Computed values

compound & system & method & remark & O-Hf bond length (min) [Å] & max. O-Hf bond distance [Å] & interatomic distance of the O-Ti bond (substrate to adsorbate) [Å] \\
\hline
clean m-HfO$_2$($\bar{1}$11) & surface O atom (bonded to 2 Hf, and to Ti of the adsorbate; level with the adsorbate-free surface's top heavy atom; one of 2 alike) beside the adsorbed product of the step TiCl3* → TiCl2* + Cl* (earlier: TiCl4 dissociates at its bond to Cl), coverage 0.76 × 10¹⁴ cm⁻² & r²SCAN+rVV10 & the product may have lower forms & 2.20 & 2.34 & 1.80 \\